Computed values

Within r²SCAN, a P dopant on a Se site (site 4 of 4) in Pb5Sn2Se7 (C2/m) (sublattice concentration 1/14) is found to have a substitution energy E_sub of 1.66 eV.
Within SevenNet-l3i5 (machine-learned potential), an As dopant on a P site (8-fold site) in MgY2Rh4P3 (C222) (sublattice concentration 1/9) is found to have a substitution energy E_sub of 0.01 eV.
Within r2SCAN+rVV10, a vanadium dopant on a Sn site in a sheet of Hf2SnSe6 (sublattice concentration 1/4) (remark: doubtful: it includes the strain energy of another functional's geometry) is found to have a substitution energy E_sub of -1.13 eV.
Within r²SCAN, a Hg dopant on an Au site (site 3 of 4) in Pd3Au8 (C2/m) (sublattice concentration 1/24) is found to have a substitution energy E_sub of -0.08 eV.
Within PBEsol, a Ba dopant on a Ca site in Sr3Ca2Sb3 (P63/mcm) (sublattice concentration 1/8) is found to have a substitution energy E_sub of 0.10 eV.
A Ga dopant on an Al site in Y3CuAl3Si2 (P31m) (sublattice concentration 1/9) was studied in r²SCAN, where its substitution energy E_sub equals 0.04 eV.
Within PET-OMat-S (machine-learned potential), a Ni dopant on a Pd site (site 4 of 4) in YPd9In2 (P4/mmm) (sublattice concentration 1/18) is found to have a substitution energy E_sub of 0.79 eV.
Ca substituting for La in La3HfSb5 (P63/mcm) (1 in 12) was studied in HSE06 (remark: doubtful: it includes the strain energy of another functional's geometry), where its substitution energy E_sub equals 1.24 eV.
A Ga dopant on an Al site in TaRuCoAl (F-43m) (sublattice concentration 1/8) was studied in PBEsol, where its substitution energy E_sub equals 0.51 eV.
Within r²SCAN, a S dopant on a Se site in MoCu3Se4 (P-43m) (sublattice concentration 1/16) is found to have a substitution energy E_sub of -0.25 eV.
Within LDA, an In dopant on a Cu site in Cu3Sn (P63/mmc) (sublattice concentration 1/18) (remark: doubtful: it includes the strain energy of another functional's geometry) is found to have a substitution energy E_sub of 0.88 eV.
A Cd dopant on a Mg site (8-fold site) in Mg5Au3 (P63/mcm) (sublattice concentration 1/20) was studied in LAK (remark: doubtful: it includes the strain energy of another functional's geometry), where its substitution energy E_sub equals 0.54 eV.
O substituting for Br in a sheet of ScBr3 (1 in 24) was studied in MACE-MPA-0 (machine-learned potential), where its substitution energy E_sub equals -1.85 eV.
Within r²SCAN, a Sb dopant on a Sn site in SnSi4 (Imm2) (sublattice concentration 1/10) is found to have a substitution energy E_sub of 0.62 eV.
A Sc dopant on an Y site in YGaAl6N8 (P-42m) (sublattice concentration 1/4) was studied in r²SCAN, where its substitution energy E_sub equals -1.29 eV.
A Ru dopant on an Ir site in TiIrAl5 (P4/mmm) (sublattice concentration 1/4) was studied in r2SCAN-L (remark: doubtful: it includes the strain energy of another functional's geometry), where its substitution energy E_sub equals 0.67 eV.